Ni₂Hf₃Si₃ (Cmcm), structure optimized with r2SCAN, axes chosen so that c > b > a by r2SCAN + spin-orbit coupling + Boltzmann transport with a constant mean free path (remark: the same calculation in r2SCAN missed its lab check) => 295 K Hall concentration (unsigned, from the mean Hall coefficient) 2.80 ×10²² cm⁻³, 295 K Hall mobility per nm of MFP 1.18 cm²/Vs